Simulation summary

Within r2SCAN on HSE06 geometries, a carbon–carbon defect pair (C(Si)–C(Si)) in 3C-silicon carbide (F-43m, no. 216) (3C polytype, charge +1, spin 1/2, about Cs symmetry, nucleus: C with 4 Si at 1.88 to 1.89 Å, 2.93 Å from the atom with the most spin, mean of 2 alike) (remark: in a test radical the isotropic part was over 25% off the all-electron value) is found to have a ¹³C Fermi contact term a of 16.4 MHz and a ¹³C anisotropic hyperfine parameter b (A∥ = a + 2b) of 4.21 MHz. Within DD-PBE0 on HSE06 geometries, gold on a lattice site in cubic diamond (carbon) (charge +2, spin 1/2, about C3v symmetry, nucleus: C with 4 C at 1.52 to 1.54 Å, 5.46 Å from the atom with the most spin, mean of 3 alike) is found to have a ¹³C Fermi contact term a of 8.01 MHz, a ¹³C anisotropic hyperfine parameter b (A∥ = a + 2b) of 1.34 MHz and a spin-up minus spin-down electron count in the atom's Voronoi cell of 0.009 electrons.